Computed values

c-boron monoarsenide, missing B atom, spin magnetic moments of 3 and 2 μB in charge states 0 and -1, respectively | DD-r²SCAN (remark: the spin is unsure; such barriers missed their lab check, and real ones can be far lower) | Marcus activation energy for electron capture by the defect in charge state 0: 1.70 eV | Marcus hole-capture barrier, q = -1: 0.50 eV
beta-trisilicon tetranitride, Au incorporated on the Si sublattice, spin magnetic moments of 1 and 0 μB in charge states 0 and -1, respectively | HSE06 (remark: the spin is unsure; such barriers missed their lab check, and real ones can be far lower) | Marcus hole-capture barrier, q = -1: 0.16 eV
corundum (aluminium oxide), Se incorporated on the O sublattice, net spin 1 μB at charge +3 and 0 μB at charge +2, in a metastable form at charge +3 and +2 | HSE06 (remark: one charge is never the lowest (negative U); one vibration describes it poorly; such barriers missed their lab check, and real ones can be far lower) | Marcus activation energy for electron capture by the defect in charge state +3: 1.39 eV | classical barrier for hole capture at charge state +2 (configuration-coordinate diagram): 0.17 eV | Marcus hole-capture barrier, q = +2: 0.02 eV
diamond cubic elemental silicon in Fd3̄m, no. 227, Au-Te pair (Au_Si–Te_Si), spin magnetic moments of 1 and 0 μB in charge states 0 and -1, respectively | DD-r²SCAN (remark: the carrier changes its orbital on the way; such barriers missed their lab check, and real ones can be far lower) | Marcus activation energy for electron capture by the defect in charge state 0: 0.02 eV | Marcus hole-capture barrier, q = -1: 1.10 eV
zinc-blende GaAs in F-43m, vanadium (V, which isn't a vacancy) on Ga's site, net spin 2 μB at charge 0 and 3 μB at charge -1 | HISS (remark: such barriers missed their lab check, and real ones can be far lower) | Marcus activation energy for electron capture by the defect in charge state 0: 0.21 eV | Marcus hole-capture barrier, q = -1: 1.22 eV
monoclinic zirconium oxide in P2₁/c, no. 14, S incorporated on the O sublattice, O site with 3 Zr ligands, mean bond length 2.09 Å, net spin moment 1 μB when the charge is +1 and 0 μB when it is 0 | HISS (remark: it has rearranged away from the named sites; one charge is never the lowest (negative U); the host also self-traps holes; such barriers missed their lab check, and real ones can be far lower) | Marcus hole-capture barrier, q = 0: 0.10 eV
alpha-gallium(III) nitride, Li-H pair (Li_Ga–Hᵢ), spin magnetic moments of 2 and 1 μB in charge states +1 and 0, respectively | HISS (remark: such barriers missed their lab check, and real ones can be far lower) | Marcus activation energy for electron capture by the defect in charge state +1: 2.44 eV | classical barrier for hole capture at charge state 0 (configuration-coordinate diagram): 0.03 eV | Marcus hole-capture barrier, q = 0: 0.04 eV
monoclinic hafnium dioxide in P2₁/c, no. 14, B interstitial, spin magnetic moments of 0 and 1 μB in charge states -1 and -2, respectively | HISS (remark: one charge is never the lowest (negative U); from an extrapolated curve; such barriers missed their lab check, and real ones can be far lower) | Marcus activation energy for electron capture by the defect in charge state -1: 0.11 eV
α-quartz silicon dioxide in P3₂21, no. 154, Pd incorporated on the Si sublattice, μ_tot(q = 0) = 2 μB, μ_tot(q = -1) = 1 μB, q = -1 in a metastable atomic configuration | HISS (remark: the spin is unsure; a lower state was found; such barriers missed their lab check, and real ones can be far lower) | Marcus hole-capture barrier, q = -1: 0.91 eV
diamond-cubic Ge in Fd-3m, Se on Ge's site, net spin 1 μB at charge +1 and 0 μB at charge 0 | r²SCAN (remark: depends on the cell's size; such barriers missed their lab check, and real ones can be far lower) | Marcus activation energy for electron capture by the defect in charge state +1: 0.95 eV | classical barrier for hole capture at charge state 0 (configuration-coordinate diagram): 1.33 eV
zinc-blende Si₀.₅Ge₀.₅, C-vacancy pair (C_Si–V_Si), chemically ordered alloy, total spin moment of 0 μ_B in the 0 charge state and 1 μ_B in the -1 charge state | HISS (remark: the same atoms are lower as another defect; the spin is unsure; such barriers missed their lab check, and real ones can be far lower) | Marcus activation energy for electron capture by the defect in charge state 0: 0.49 eV | Marcus hole-capture barrier, q = -1: 0.51 eV
4H-carborundum, Fe interstitial, μ_tot(q = +1) = 3 μB, μ_tot(q = 0) = 2 μB, q = 0 in a metastable atomic configuration | r²SCAN (remark: other motions may carry the capture; such barriers missed their lab check, and real ones can be far lower) | Marcus activation energy for electron capture by the defect in charge state +1: 0.30 eV
indium gallium zinc oxide in P2/m, no. 10, F interstitial, ordered-cation model, N↑ − N↓ equivalent to 1 μB at q = 0 and 0 μB at q = -1 | r²SCAN (remark: from an extrapolated curve; such barriers missed their lab check, and real ones can be far lower) | Marcus activation energy for electron capture by the defect in charge state 0: 0.04 eV | classical barrier for hole capture at charge state -1 (configuration-coordinate diagram): 0.20 eV | Marcus hole-capture barrier, q = -1: 0.24 eV
ordered Hf₀.₅Zr₀.₅O₂ in Pc, no. 7, Mn incorporated on the Hf sublattice, spin magnetic moments of 4 and 5 μB in charge states -1 and -2, respectively | HSE06 (remark: the host also self-traps holes; such barriers missed their lab check, and real ones can be far lower) | Marcus hole-capture barrier, q = -2: 0.27 eV
monoclinic gallia, interstitial Ga, spin magnetic moments of 0 and 1 μB in charge states +3 and +2, respectively | DD-r²SCAN (remark: one charge is never the lowest (negative U); the host also self-traps holes; from an extrapolated curve; such barriers missed their lab check, and real ones can be far lower) | Marcus hole-capture barrier, q = +2: 1.20 eV
wurtzite aluminium nitride in P6₃mc, no. 186, Ru incorporated on the Al sublattice, spin magnetic moments of 0 and 1 μB in charge states +1 and 0, respectively | HSE06 (remark: such barriers missed their lab check, and real ones can be far lower) | Marcus activation energy for electron capture by the defect in charge state +1: 1.34 eV | classical barrier for hole capture at charge state 0 (configuration-coordinate diagram): 1.46 eV | Marcus hole-capture barrier, q = 0: 1.28 eV